formula & space group & case & functional & remark & E_surf [J/m^2] \\
\hline
(01-11)-oriented trigonal FeMnS2 surface & P-3m1 & - & r²SCAN & - & 0.38 \\
Be8Si3 & Ibam & (001) surface & r²SCAN & perhaps lowered by a distortion & 0.47 \\
(10-1)-oriented monoclinic Cu4SrZn2 surface & P21/c & - & r²SCAN & - & 0.90 \\
(331)-oriented cubic Be2CoNi surface & Fm-3m & no spin & r²SCAN & - & 3.36 \\
(10-11)-oriented hexagonal GeRh3Sn2 surface & P-6 & - & r²SCAN & - & 1.42 \\
CoNi3 & P63/mmc & (30-31) surface & r²SCAN & - & 2.35 \\
(10-14)-oriented rhombohedral N2ScY surface & R-3m & - & r²SCAN & - & 1.16 \\
(110)-oriented orthorhombic GaHfSb surface & Fdd2 & - & r2SCAN+rVV10 & - & 1.39 \\